First-principles data

AM05 predicts that Mg1 Ni1 O2 [Pmmm] (-4.5% uniaxial strain along [001]) has a volume of 8.8 Å³/atom. DFT (PBEsol) gives Li1 P1 Sr1 [P6̄m2] (+1.2% biaxial strain in the (11-20) plane) a volume of 22.2 Å³/atom.